First-principles data

SiCl₂OCH₃* → CH₃O* + SiCl₂* on Si-terminated NbSi₂(101̄2)
functional: rev-vdW-DF2
breaking O-Si bond distance at the TS: 3.42 Å
TS imaginary mode frequency with a frozen slab (absolute value): 89 cm-1
q_Bader(ads) at the TS: -1.00 e
E_ZPE(TS) − E_ZPE(IS): -0.03 eV

hfac ligand transfer from SiHOC(CF₃)(CHC(CF₃)(O))* to the Ir(111) surface to give SiH*, hfac: hexafluoroacetylacetonate
functional: rev-vdW-DF2
breaking O-Si bond distance at the TS: 2.41 Å
TS imaginary mode frequency with a frozen slab (absolute value): 182 cm-1
q_Bader(ads) at the TS: 0.28 e
E_ZPE(TS) − E_ZPE(IS): -0.01 eV